First-principles data

formula & system & theory & mean bond length ⟨r⟩ of the stretching bonds [Å] \\
\hline
(101) surface of α-cristobalite SiO2 with 4.9 Q³ silanols/nm² & band of the Si-O stretch of OH bonded to Hf and Si (one mode per cell) at the reacting site before the step O-HfCl(OH)2* + H2O → O-Hf(OH)3* + HCl (earlier: HfCl4 binds at O-H and loses Cl as HCl, then H2O replaces the grafted group's Cl with OH, releasing HCl (twice)), 1.6 nm² per periodic cell & rev-vdW-DF2 & 1.687 \\